First-principles data

r2SCAN run on SiO2 (C2), +0.75% uniaxial strain along [100] finished: longest distance from O to its first shell of neighbours = 1.635 Å, mean transverse strain = -0.261 %
r2SCAN+D3(BJ) run on FeAs2O (Pmc21), -2.4% uniaxial strain along [100] finished: longest distance from O to its first shell of neighbours = 1.915 Å, mean transverse strain = 0.824 %
r2SCAN run on Mg3ZnO4 (Cmmm), at 8 GPa finished: longest distance from O to its first shell of neighbours = 2.105 Å, change in volume = -4.081 %
r2SCAN run on Sr2ZnO3 (Pnma), -1% biaxial strain in the (100) plane finished: longest distance from O to its first shell of neighbours = 2.013 Å, strain normal to the (100) plane = 0.878 %
r2SCAN run on alpha-Zn2V2O7, +3% biaxial strain in the (001) plane finished: longest distance from O to its first shell of neighbours = 1.778 Å, strain normal to the (001) plane = -2.569 %
PBEsol run on CuCrO2 (Cmcm), at 3 GPa finished: longest distance from O to its first shell of neighbours = 1.961 Å, change in volume = -2.086 %
r2SCAN run on ordered WIn0.5Ga0.5O4 (Imm2) finished: longest distance from O to its first shell of neighbours = 2.183 Å
r2SCAN run on ordered Al0.5Ga0.5SbO4 (P2), -1% biaxial strain in the (001) plane finished: longest distance from O to its first shell of neighbours = 2.051 Å, strain normal to the (001) plane = 0.707 %
r2SCAN+rVV10 run on Sn3O4 (P21/c), +2.4% biaxial strain in the (100) plane finished: longest distance from O to its first shell of neighbours = 2.127 Å, strain normal to the (100) plane = -1.449 %
HSE06 run on ordered YAl0.5In0.5O3 (Cm), -1% biaxial strain in the (100) plane finished: longest distance from O to its first shell of neighbours = 2.320 Å, strain normal to the (100) plane = 0.972 %
PBEsol run on Ba3SrHf4O12 (Amm2), +3.6% biaxial strain in the (001) plane finished: longest distance from O to its first shell of neighbours = 2.154 Å, strain normal to the (001) plane = -2.014 %
HSE06+D3 run on RuO4 (C2/c), at 3 GPa finished: longest distance from O to its first shell of neighbours = 1.668 Å, change in volume = -15.91 %
r2SCAN run on monoclinic HfO2, +3% uniaxial strain along [001] finished: longest distance from O to its first shell of neighbours = 2.285 Å, mean transverse strain = -0.713 %
PBEsol run on GaO (Immm), +1.5% biaxial strain in the (001) plane finished: longest distance from O to its first shell of neighbours = 2.116 Å, strain normal to the (001) plane = -0.845 %
r2SCAN run on BiCuO4 (Cmmm), +0.5% biaxial strain in the (001) plane finished: longest distance from O to its first shell of neighbours = 2.372 Å, strain normal to the (001) plane = -0.410 %
r2SCAN run on V3GaO8 (Cm), -3.6% uniaxial strain along [010] finished: longest distance from O to its first shell of neighbours = 2.221 Å, mean transverse strain = 1.832 %